Simulation summary

Crystal & System & Theory & Remark & Result \\
\hline
polar orthorhombic (Pca21) Hf0.5Zr0.5O2 with La on 18.8% of the cation sites and compensating vacancies on 4.69% of the O sites & stress-free, one quasi-random Hf13Zr13La6O61 cell, single domain, axis 1 the long one and 3 along the polarization as counted from fluorite & LDA & not checked against measurements; functionals disagree widely & e$_{33}$ -0.38 C m⁻² \\
Rh(CH3C(O)CHC(CH2)O)(acac) adsorbed on Rh(111) precovered with 2.5 I per nm² & 1.57 nm² cell, acac: acetylacetonate & rev-vdW-DF2 & - & net Bader charge of the adsorbate -0.52 e; ΔΦ$_{ads}$ -0.54 eV; ω$_{max}$ of the adsorbate (harmonic) 3091 cm-1 \\
β-Si3N4(0001) with 6.0 OH and 6.0 NH per nm² & etch step (*N)2(*NH)SiF + HF(g) → (*N)(*NH)SiF2 + *NH (HF breaking the Si-N back bond (to *N)), 1.50 nm² cell & HSE06-D3(BJ)//r2SCAN+rVV10 with a ωB97M-V cluster correction & r2SCAN+rVV10 missed its lab check on barriers; the saddle may be that of another motion; the surface is metastable, as it has a lower form & energy barrier from the adsorbed reactants to the transition state 1.27 eV; E$_{TS}$ (relative to separated reactants) 0.80 eV; activation energy of the reverse reaction 0.59 eV \\
the gas-phase dissociative ionization e⁻ + AsH2(tBu) → AsH2⁺ + tBu + 2 e⁻ & - & ωB97M-V//ωB97X-D3(BJ) & not checked against measurements & reaction threshold energy from thermochemistry at 0 K 11.69 eV \\